When CuZnMnGaO₄ (I4̄, tetragonal) is calculated with HSEsol (remark: the magnetic order is undecided), the net spin moment is 0.62 Bohr magnetons per atom.
We ran r2SCAN+U on Li₂Al₂CrO₅ (C2/m, monoclinic) and found that its net spin moment is 0.40 Bohr magnetons per atom.
We ran r2SCAN meta-GGA on ZrMo₂O₅ (C2/c, monoclinic) and found that its net spin moment is 0.00 Bohr magnetons per atom.
When Pt2Si3 (Pnma) is calculated with r2SCAN meta-GGA, the net spin moment is 0.00 Bohr magnetons per atom.
We ran r2SCAN meta-GGA on YRuVO₆ (P1̄, triclinic) and found that its net spin moment is 0.01 Bohr magnetons per atom.
We ran r2SCAN+U on NaCu₂ScF₈ (P4/mcc, tetragonal) and found that its net spin moment is 0.00 Bohr magnetons per atom.
We ran DFT (PBEsol) on Pa₂AlC₂ (I4/mmm, tetragonal) and found that its net spin moment is 0.00 Bohr magnetons per atom.
When YZn₄Ge₂ (Pbam, orthorhombic) is calculated with r2SCAN meta-GGA, the net spin moment is 0.00 Bohr magnetons per atom.
When T′-La₂CuO₄ is calculated with r2SCAN+U, the net spin moment is 0.00 Bohr magnetons per atom.
When CaScCF (P2/m, monoclinic) is calculated with r2SCAN meta-GGA (remark: the magnetic order is undecided), the net spin moment is 0.02 Bohr magnetons per atom.
When Mn₃WN₄ (I4̄2m, tetragonal) is calculated with r2SCAN meta-GGA, the net spin moment is 0.00 Bohr magnetons per atom.
We ran r2SCAN meta-GGA on CaN₂ (Cmcm, orthorhombic) and found that its net spin moment is 0.00 Bohr magnetons per atom.
We ran r2SCAN meta-GGA on YSi₂N₃ (Pnna, orthorhombic) and found that its net spin moment is 0.00 Bohr magnetons per atom.
When MnNb₁₅O₁₁ (P4/mmm, tetragonal) is calculated with r2SCAN meta-GGA, the net spin moment is 0.00 Bohr magnetons per atom.
We ran HSE06 hybrid DFT on Cu₄VO₄ (Immm, orthorhombic) and found that its net spin moment is 0.00 Bohr magnetons per atom.
We ran r2SCAN meta-GGA on Pt₄Au₅P (Cmmm, orthorhombic) and found that its net spin moment is 0.00 Bohr magnetons per atom.
When SrSn2Se5 (P-1) is calculated with r2SCAN meta-GGA, the net spin moment is 0.00 Bohr magnetons per atom.
When Pt₃S₂ (R32, rhombohedral) is calculated with r2SCAN+rVV10, the net spin moment is 0.00 Bohr magnetons per atom.
We ran r2SCAN meta-GGA on MnV11N6H2 (Cm) (remark: the magnetic order is undecided) and found that its net spin moment is 0.14 Bohr magnetons per atom.
We ran r2SCAN+rVV10 on Ir2VO7 (P2/c) and found that its net spin moment is 0.00 Bohr magnetons per atom.
When ordered CuIn₀.₄Ga₀.₅Al₀.₁S₂ (P1, triclinic) is calculated with r2SCAN meta-GGA, the net spin moment is 0.00 Bohr magnetons per atom.
When Ba₂WPN₅ (P2₁, monoclinic) is calculated with r2SCAN meta-GGA, the net spin moment is 0.00 Bohr magnetons per atom.
We ran r2SCAN meta-GGA on Ca₇B₂ (Fmm2, orthorhombic) (remark: the magnetic order is undecided) and found that its net spin moment is 0.02 Bohr magnetons per atom.
We ran r2SCAN+U on AgCrO4 (P4/n) and found that its net spin moment is 0.00 Bohr magnetons per atom.